compound, space group, case, theory, result
Si3C, "Imm2, orthorhombic", -1.5% (001) biaxial strain, PBEsol, softest optical mode frequency at q = 0 (negative if unstable) 63.03 1/cm
V3NbRu2, "P4/mmm, tetragonal", -, PET-OMAD-S (machine-learned potential), elastic stiffness constant C44 73.48 GPa; Poisson's ratio (Voigt–Reuss–Hill average) 0.349; isotropic aggregate VP 5.902 km/s; polycrystalline shear wave velocity 2.841 km/s; θD from the mean sound velocity 397.0 K